Computed values

formula & space group & case & functional & T$_{C}$^MFA (total-energy mapping) [K] \\
\hline
CrAt$_{3}$ & #148 & - & r2SCAN+rVV10 fit to orders, mean field & 169 \\
Ca2Mn3O8 & C2/m & transition: Curie & r2SCAN+U fit to orders, mean field & 32 \\